InP, substitutional copper on the indium site (Cu_{In}), total magnetic moment 2 μB for q = 0 and 1 μB for q = -1 | HISS | mass-weighted atomic displacement between the relaxed 0 and -1 charge states: 2.12 amu^½ Å | maximum atomic displacement between charge states 0 and -1: 0.09 Å
Si2N2O in Cmc21, Al on Si's site next to N on O's site, charge 0, spin 1, about C1 symmetry, nucleus: N with 3 Si at 1.70 to 1.73 Å, 2.71 Å from the atom with the most spin | HSE06 | a_iso(¹⁴N): 3.35 MHz | axial part b of the ¹⁴N hyperfine interaction (A∥ = a_iso + 2b): 1.62 MHz | ¹⁴N nuclear quadrupole coupling constant: -1.93 MHz | quadrupole asymmetry parameter: 0.08 | integrated spin magnetization in the atom's Voronoi volume: 0.055 electrons | s-orbital spin population in the atom's PAW sphere: 0.003 electrons
wet-etch step in which H3PO4 in water breaks the Mo-O bond of the MoO3 cluster model MoO2(OH)-OMoO2OH, pathway other than the lowest located, new ligand first coordinates at the metal center, 2 additional waters treated explicitly, 1 molar etchant | LC-ωPBE-D3(BJ)/SMD//B3LYP-D4 (remark: this method missed its lab check; the metal has fewer neighbors than in many solids, so may react far more easily than its film; the metal may hold too few waters; ωB97M-V's barriers on metals are below measured ones; forms with a further bridge, which can be much lower, were left out) | overall free-energy barrier ΔG‡ (25 °C, largest climb from the reactants or any earlier minimum): 50.1 kJ/mol
gallium zinc oxide (amorphous, 1 Ga per 1 Zn), O atom (bonded to 1 Ga and 3 Zn at 1.84 to 2.26 Å), pristine structure from quench run 8 | r²SCAN (remark: such values missed their lab check; a learned potential made the glass) | ¹⁷O QCC (C_Q): 3.16 MHz | η (EFG): 0.81
AlN, substitutional yttrium on the aluminum site paired with substitutional zinc on the aluminum site (Y_{Al}–Zn_{Al}), charge +1, spin 1, about C1 symmetry, nucleus: Al with 4 N at 1.87 to 1.91 Å, 4.61 Å from the atom with the most spin | r2SCAN on HSE06 geometries (remark: the isotropic part lacks core polarization) | ²⁷Al isotropic hyperfine coupling constant: -10.6 MHz | ²⁷Al anisotropic hyperfine constant b (A∥ = a + 2b): 0.40 MHz
first transition state in the aqueous cleavage of the Si-C bond of Si(OH)3-CH3 (a cluster model of a low-k organosilicate) by F⁻, 1 further explicit water, etchant at 1 mol/L, associative path; at this point: Si-F forms | ωB97M-V/SMD//B3LYP-D4 | Wiberg index of the scissile Si–C bond to the leaving group: 0.77 | net atomic charge of the silicon centre from intrinsic atomic orbitals: 1.82 e | IAO-derived partial atomic charge on the C being displaced: -0.93 e | Wiberg bond index (WBI) for the incipient Si–F bond: 0.22
C2/m β-Ga2O3 as a free-standing (100) film of 6 cation layers, Miller-indexed on a 12.2 × 3.0 × 5.8 Å cell, 2×1 surface supercell, no adsorbates, 1 In replacing Ga per 35 Å² cell in the outermost cation layer | r2SCAN+rVV10 (remark: not checked against measurements) | mean bond-vector displacement upon doping in cation plane 1 from the face nearest the dopants: 0.12 Å | mean bond-vector displacement upon doping in cation plane 2 from the face nearest the dopants: 0.02 Å | mean bond-vector displacement upon doping in cation plane 3 from the face nearest the dopants: 0.00 Å | mean bond-vector displacement upon doping in cation plane 4 from the face nearest the dopants: 0.00 Å | mean bond-vector displacement upon doping in cation plane 5 from the face nearest the dopants: 0.00 Å | mean bond-vector displacement upon doping in cation plane 6 from the face nearest the dopants: 0.00 Å
V_S + 2H defect close to the a-HfO2/1L-WS2 interface, at a depth of 1.5 Å in single-layer WS2 from interface 1 | HSE06+D3(BJ) (remark: one site in one model; the passivant doesn't stay bonded at the defect; its depth differs with its charge) | net spin magnetic moment in charge state +2: 0.00 μB
hydroxylated α-Al2O3(0001), with 15.3 bridging OH per nm², reaction (O)2AlMe* + H2O → (O)2Al(OH)* + CH4 (co-reactant's ligand exchange; following O-H* + AlMe3 → O-AlMe2* + CH4 and then O-H* + O-AlMe2* → (O)2AlMe* + CH4; the grafted Al is bonded to two O and one OH of the surface), 1.37 nm² cell | RPBE//r2SCAN+rVV10 (remark: r2SCAN+rVV10 missed its lab check on barriers) | forward reaction barrier from the adsorbed state: 1.21 eV | saddle-point energy relative to the separated reactants: 0.93 eV | reverse activation barrier measured from the adsorbed final state: 2.28 eV
an extra Na atom in amorphous Ta39Al14N47, relaxed from the largest voids, mean over sites | r²SCAN (remark: a learned potential made the glass) | Bader effective charge of Na at its stable site, positive for electron loss: 0.81 e | QTAIM atomic volume of Na at the equilibrium position: 6.8 Å³ | magnetic moment on Na at its relaxed site: 0 μB | distance from Na to its nearest neighbor at rest: 2.25 Å
the reaction SiH4* → SiH3* + H* on Si-terminated Mo3Si(110) precovered with 7.4 Br per nm², 1.35 nm² cell | harmonic transition-state theory on r2SCAN+rVV10//rev-vdW-DF2 (remark: the same calculation in rev-vdW-DF2 missed its lab check on clean surfaces' barriers; the layer rearranges into a higher form than its reference, and a lower one may exist; an adsorbed state may be short-lived) | log10 of the reverse rate constant in s⁻¹ at 300 °C, per site at unit coverages: 10.0
individual cobalt adatom on a two-monolayer pseudomorphic molybdenum film on Ta(110) | transition-state theory on RPBE with r2SCAN+rVV10's prefactor (remark: not checked against measurements; the added element's arrangement is assumed) | adatom hop rate per path along the easy diffusion direction at 25 °C: 210000 s⁻¹ | adatom hop rate per path along the easy diffusion direction at 100 °C: 5.4e+06 s⁻¹ | adatom hop rate per path along the easy diffusion direction at 250 °C: 2.2e+08 s⁻¹ | adatom hop rate per path along the easy diffusion direction at 400 °C: 1.7e+09 s⁻¹
monoclinic HfO2(001) film on an amorphous SiO2 substrate, Hf atom (bonded to 6 O at 2.06 to 2.23 Å; 1.9 Å from the defect's centre; 1.5 Å into the monoclinic HfO2 from the interface) at an O vacancy (charge +1; spin moment 1 μB; 0.7 Å into the monoclinic HfO2 from the interface) in a stack | r2SCAN ΔSCF on HSE06 geometries (remark: atoms' shifts narrowly missed their lab check; one small model of the interface; the mean of any spin-split line; includes a move of the unpaired electrons, which photoemission may not show; the frozen core made Hf's shifts 21% too large in test molecules) | Hf 4f XPS chemical shift from the mean line inside the monoclinic HfO2 layer of the defect-free stack: 0.27 eV
reactant complex (RC) for the ligand-exchange reaction HfCl4 + In(CH3)3 → Hf(CH3)Cl3 + In(CH3)2Cl in the gas phase, spin multiplicity 1 | PBE0-D3(BJ)//ωB97X-D3(BJ) (remark: not checked against measurements) | relative enthalpy at 298 K (vs. separated reactants): -31.0 kJ/mol
monoclinic ZrO2 in No. 14, carbon interstitial (C_{i}), total magnetization (μB): 0 for q = 0, 1 for q = -1, metastable minimum for q = 0 | r²SCAN (remark: one charge is never the lowest (negative U); such values missed their lab check) | lattice relaxation energy in charge state 0, starting from the relaxed structure of charge state -1: 1.38 eV | electron–phonon coupling strength (Huang–Rhys factor) in charge state 0, from the geometry of charge state -1: 37 | effective phonon frequency ħΩ for charge state 0 in the 0/-1 configuration coordinate diagram: 32 meV | lattice relaxation energy in charge state -1, starting from the relaxed structure of charge state 0: 1.29 eV | electron–phonon coupling strength (Huang–Rhys factor) in charge state -1, from the geometry of charge state 0: 30 | effective phonon frequency ħΩ for charge state -1 in the 0/-1 configuration coordinate diagram: 38 meV
gallium zinc oxide (amorphous, 5 Ga per 1 Zn), Ga atom (bonded to 5 O; 4.00 Å from the defect) at interstitial H (charge +1; as a hydroxyl; nearest metals Ga at 2.4 Å, Ga at 2.4 Å, Ga at 2.8 Å, Ga at 3.0 Å and Ga at 3.1 Å) | r²SCAN (remark: such values missed their lab check; a learned potential made the glass) | ⁷¹Ga C_Q: 6.0 MHz | η (EFG): 0.29
As vacancy near the Al2O3/GaAs(001) interface with As termination, site 0.7 Å inside GaAs from interface 1, where the upper (001) face of GaAs, terminated by As, meets Al2O3, with 2 Al and 2 Ga nearest neighbours | HSE06 (remark: one site in one model; shallow levels aren't counted; includes a wider rearrangement of the stack; the defect moves or rebonds away from this site) | equilibrium charge state with EF = E_VBM of GaAs: 0.00 e | stable charge q at the GaAs conduction-band edge Fermi level position: -1 e
α-quartz SiO2(0001) (bare, siloxane-bridged surface, no silanols), etch step (*O)3SiF + HCl(g) → (*O)2SiClF + *OH (HCl breaking the Si-O back bond; once the site has reacted with 1 HF), simulation cell of 1.44 nm² | r2SCAN+rVV10 | change Δp in the outward component of the cell's electric dipole moment from the starting surface to the activated complex: -0.28 e Å | outward dipole moment of the cell with the products adsorbed, relative to the unreacted surface: 0.02 e Å
hydroxylated MgO(111), with 13.1 bridging OH per nm², etch step *Mg + *OH + HF(g) + NH3(g) → *Mg-F + H2O(g) + NH3(g) (HF turning OH into H2O, with NH3 as the proton's relay), 0.91 nm² cell | HSE06-D3(BJ)//r2SCAN+rVV10 | calculated E_gap (thin slab, incl. surface states, before reaction): 3.84 eV | vacuum-aligned HOMO level of the starting slab: -4.51 eV | vacuum-aligned LUMO level of the starting slab: -0.67 eV
SiHCl2–H bond-breaking step SiH2Cl2* → SiHCl2* + H* on Si-terminated NiSi2(111) with 1.7 PF3 nm⁻² preadsorbed, in-plane cell area 1.15 nm² | r2SCAN+rVV10//rev-vdW-DF2 (remark: the same calculation in rev-vdW-DF2 missed its lab check on clean surfaces' barriers; an adsorbed state may be short-lived) | transition-state energy relative to the adsorbed reactant: 0.54 eV | reverse reaction barrier with respect to separately adsorbed products: 1.64 eV
added sulfur atom in amorphous Ti35Al15N50, one simulation cell, top saddle of the lowest-energy percolating diffusion path, with N at 1.69 Å and Ti at 2.28, 2.31, 2.40 Å, ZPE neglected | RPBE on rescaled r2SCAN geometries (remark: not checked against measurements; a most stable site has a host atom moved to another place, and a lower one may have been missed; an unconverged hop may be higher; for H in metallic glasses such barriers are mostly above the measured ones; a learned potential made the glass) | diffusion barrier: 4.46 eV
added fluorine atom in amorphous Ta75Si25, most stable position in a single cell, tantalum neighbors at 2.09, 2.17, 2.21 and 2.22 Å | r²SCAN (remark: a learned potential made the glass) | F net atomic charge (Bader partitioning): -0.85 e | est. partial vol. of F: 8.3 Å³ | max. displacement u_max of the host atoms (reached by Ta): 0.50 Å
added fluorine atom in amorphous W2C, single cell, most stable site, neighbours W 2.01, W 2.16, C 2.45 Å, no ZPE | r²SCAN (remark: not checked against measurements; a most stable site has a host atom moved to another place, and a lower one may have been missed; a learned potential made the glass) | solution energy E_sol at the lowest-energy site (per atom, referenced to F2 gas): -2.12 eV
initial TS of water-driven Si–N bond breaking in Si(OH)3–NHSiH3 (silicon nitride cluster model) in aqueous solution, 6 further explicit waters, in pure water, associative path; at this point: Si-O forms | B3LYP-D4/C-PCM | distance between the central Si and the leaving N: 1.926 Å | abs(ν_imag): 152 cm⁻¹ | length of the forming Si–O bond: 2.299 Å | angle between the forming bond and the leaving-group bond: 171 °
interstitial O near the interface of HfO2/SiO2 on Si(001), 0.8 Å into the Si from interface 1, the upper (001) face of Si against SiO2, bonded to 2 Si at charge 0, bonded to 2 Si at charge -2, Fermi level at the VBM of Si, against O2 molecules | HISS (remark: one site in one model; not converged with the cell's size; its depth differs with its charge; not checked against measurements) | formation energy (q = -1): 1.94 eV
indium zinc oxide (amorphous, 5 In per 1 Zn), O atom (bonded to 4 In at 2.08 to 2.27 Å), pristine structure from quench run 5 | HSE06 on r2SCAN geometries (remark: such values missed their lab check; a learned potential made the glass; the sign means little, as η is near 1) | ¹⁷O QCC (C_Q): 2.70 MHz
diffusion of zinc in bulk copper | PBEsol (remark: the same calculation in r2SCAN missed its lab check) | Zn_Cu–V_Cu pair migration barrier: 0.83 eV
fifth intermediate in the aqueous cleavage of the Si-N bond of Si(OSiH3)(NH2)2-NHSiH3 (a cluster model of silicon oxynitride) by H3PO4 with H3O⁺, 3 further explicit waters, etchant at 1 mol/L, its parts already together, associative path; at this point: adduct | ωB97M-V/SMD//B3LYP-D4 | Wiberg index of the scissile Si–N bond to the leaving group: 0.57 | net atomic charge of the silicon centre from intrinsic atomic orbitals: 1.81 e | IAO-derived partial atomic charge on the N being displaced: -0.97 e
the reaction Al(N(CH3)2)2Cl* → Al(N(CH3)2)Cl* + N(CH3)2* on Al-terminated NiAl(100) | RPBE//rev-vdW-DF2 | transition-state energy relative to the adsorbed reactant: 0.75 eV | ETS relative to the gas-phase reactant: -1.22 eV
amorphous mixed oxide of indium, gallium and zinc in the atomic proportions 1:4:1, O atom (neighbours Ga at 1.83 Å (which has 5 O), Ga at 1.85 Å (5 O), In at 2.35 Å (7 O)), non-defective cell, melt-quench realization 5, spectrum broadened by 1 eV, photon energies calibrated using the experimental ZnO peak | r2SCAN with half a core hole (remark: not checked against measurements; a learned potential made the glass) | maximum cross-section σ_max of the 1st of 5 O K-edge absorption peaks: 0.83 Mb | oxygen K-edge photoabsorption cross section at peak 2 of 5: 0.99 Mb | O K-edge absorption cross section at the 3rd of 5 peaks: 1.07 Mb | O K-edge absorption cross section at the 4th of 5 peaks: 1.00 Mb | O K-edge absorption cross section at the 5th of 5 peaks: 0.44 Mb
clean Rh(111) surface after uptake of 4.0 Cl atoms/nm², reaction HCl(g) → Cl(surface) + 1/2 H2(g), surface area of 0.75 nm² per cell | r2SCAN+rVV10 (remark: this method missed its lab check; r2SCAN+rVV10's magnetism here may be an artefact) | avg. reaction energy, zero to current coverage: -1.48 eV
Pca2₁ Hf0.5Zr0.5O2 with 12.5% Sc on cation sites, compensated by vacancies on 3.12% of O sites, film constrained in plane to the (001) net of the polar phase, biaxially strained by -2%, own lowest-energy orientation, alloy modeled by one Hf14Zr14Sc4O62 SQS | HSE06 on r2SCAN+rVV10 geometries (remark: not checked against measurements; the polar phase is strongly distorted) | E_HOMO − E_HOMO(polar Pca2_1 film), anion-aligned: -0.12 eV | conduction band minimum relative to that of the polar Pca21 film (aligned at the anions): -0.19 eV